Computed values

formula	symmetry	case	functional	remark	result
Al2O3 film on the GaN(0001) substrate	-	Ga atom (bonded to 4 N at 1.92 to 2.10 Å; 4.6 Å from the defect's centre; 1.5 Å into the GaN from the interface at the Ga face (0001) of GaN) at a Ga vacancy (charge -3; 6.1 Å into the GaN from the interface at the Ga face (0001) of GaN) in a stack	PBEsol ΔSCF on HSE06 geometries	atoms' shifts narrowly missed their lab check; one small model of the interface; the glass has partly ordered	Ga 2p BE shift vs. the same atom without the defect -1.13 eV; Ga 2p initial-state shift referenced to the same atom without the defect -0.98 eV; final-state (screening) contribution to the Ga 2p binding energy shift relative to the same atom in the defect-free structure -0.15 eV
gas-phase silylation Ni(Me-amd)2 + Si2H6 → Ni(Me-amd)(SiH3) + SiH3N(C(CH3)(NCH3))(CH3)	-	Me-amd: N,N'-dimethylacetamidinate	ωB97M-V//ωB97X-D3(BJ)	not checked against measurements; spin-contaminated; a far lower saddle may exist	TS enthalpy at 298 K relative to separated reactants (singlet pathway, step 2 of 2) 22.8 kJ/mol
HfZrO4	Pc	Sc on Hf's site next to Sr on Hf's site, polar orthorhombic phase, Hf and Zr in alternate (001) planes, charge 0, spin 1/2, about C1 symmetry, nucleus: Hf with 7 O at 2.02 to 2.24 Å, 2.1 Å from the atom with the most spin	DD-PBE0 on HSE06 geometries	a lower, rearranged state exists	net unpaired spin inside the atomic Voronoi polyhedron -0.012 electrons
hydroxylated w-ZnO(0001) with a bridging OH coverage of 5.6 nm⁻²	-	C atom (in C2H6InO; bonded to 3 H and C) of the adsorbed product of the step O-InEt2* + H2O → O-InEt(OH)* + C2H6 (earlier: InEt3 binds at O-H and loses Et as C2H6), surface concentration Γ = 0.92 nm⁻²	HSE06 ΔSCF on r2SCAN+rVV10 geometries	not checked against measurements; the slab has an unscreened polarization field; the product may have lower forms	core-level C 1s binding-energy shift (relative to C bonded to 3 H and C in gaseous InEt3) -1.47 eV
amorphous ternary oxide containing indium and zinc in a mole ratio of 5 to 1	-	O atom (neighbours In at 2.09 Å (which has 6 O), In at 2.09 Å (6 O), In at 2.13 Å (6 O)), no defects, quench #1, broadening = 1 eV, energy calibrated to expt. ZnO peak	r2SCAN with a full core hole	not checked against measurements; a learned potential made the glass	O K-edge absorption cross section at the 1st of 2 peaks 0.91 Mb; σ_peak (O K-edge, 2nd of 2 peaks) 0.87 Mb
Σ5 (670)/(9-20)[001] asymmetric tilt grain boundary in fcc Al	-	-	PBEsol + Landauer transport	the same calculation in r2SCAN missed its lab check	RA 0.392 fΩ m²; average probability that an electron coming from the (670) grain is reflected 35.3 %; average probability that an electron coming from the (9-20) grain is reflected 38.4 %; Landauer conductance per unit cross-sectional area 0.9412 ×10¹⁵ S/m²
Si2N2O	Cmc21	Co on Si's site, charge -2, spin 3/2, about C1 symmetry, nucleus: Si with 1 O at 1.56 Å and 3 N at 1.74 to 1.75 Å, 3.13 Å from the atom with the most spin	DD-PBE0 on HSE06 geometries	-	net unpaired spin inside the atomic Voronoi polyhedron 0.007 electrons
hexagonal lanthanum(III) oxide	P-3m1	(Hf_La + H_i) complex, charge -1, spin 1/2, about Cs symmetry, nucleus: La with 7 O at 2.33 to 2.76 Å, 4.07 Å from the atom with the most spin, mean of 2 alike	DD-PBE0 on HSE06 geometries	a lower, rearranged state exists; the cell is far too small for this state	net unpaired spin inside the atomic Voronoi polyhedron 0.004 electrons
amorphous ternary oxide containing indium and zinc in a mole ratio of 1 to 5	-	O atom (bonded to 3 Zn; to 4 Zn without the defect; 3.76 Å from the defect) at an O vacancy holding one H (charge +1; as H on metal; the missing O was bonded to 1 In and 3 Zn; nearest metals In at 2.0 Å, Zn at 2.1 Å, Zn at 2.3 Å, Zn at 3.1 Å and Zn at 3.2 Å)	HSE06 on r2SCAN geometries	such values missed their lab check; a learned potential made the glass	¹⁷O quadrupolar coupling constant C_Q 4.74 MHz
exchange reaction MoF5(g) + AlI3(g) → MoF4I(g) + AlFI2(g)	-	-	CCSD(T)//ωB97X-D3(BJ)	not checked against measurements	enthalpy of reaction at 298 K -52.7 kJ/mol
reaction of SiCl3OCH3 with CH3OH to form SiCl2(OCH3)2 and HCl in the gas phase	-	-	CCSD(T)//ωB97X-D3(BJ)	the same calculation in ωB97M-V missed its lab check on activation energies	H(TS) − H(separated reactants) at 298 K on the singlet (S = 0) surface 61.0 kJ/mol
bare (-111) surface of monoclinic ZrO2	-	Cl atom (bonded to Mo; Cl-Mo 2.28 Å) of intact adsorbed MoOCl4, surface concentration Γ = 0.75 nm⁻²	PBEsol ΔSCF on r2SCAN+rVV10 geometries	not checked against measurements; partly dissociated, with a bond stretched by over 18%	EB(Cl 2p3/2) − EB(Cl 2p3/2, Cl bonded to Mo in MoOCl4 gas) -1.73 eV
fluorinated alpha-Al2O3(0001), 10.2 F/nm²	-	ligand transfer F* + TiCl4 → Cl* + TiFCl3, which hands Cl to a top Al atom (originally bonded to 2 O and 2 F; already with 1 Cl in place of as many F), cell area 1.37 nm²	HSE06-D3(BJ)//r2SCAN+rVV10	not checked against measurements; the starting surface has a lower form	energy of adsorption before the reaction step (negative if bound) -0.92 eV; E_rxn, isolated reactants to isolated products 0.90 eV
one Ge adatom on Si(111):F (one F on each surface Si)	-	-	rev-vdW-DF2	not checked against measurements; the adatom is metastable, as it's lower once it enters or rearranges the surface; an idealized termination	energy of adsorption from the free atom (negative for stable adsorption) -0.963 eV
gaseous MgCp(OtBu)⁺	-	doublet, cation of: (tert-butoxo)(cyclopentadienyl)magnesium	ωB97X-D3(BJ)	-	zero-point vibrational energy 5.692 eV
Ni(CH3NC(CH3)NCH2)* → Ni* + CH3NC(CH3)NCH2* on the Al-terminated Ni2Al3(10-11) surface	-	-	RPBE//rev-vdW-DF2	the saddle has no imaginary mode on a rigid slab	forward barrier Ea,fwd, referenced to the adsorbed reactant 0.59 eV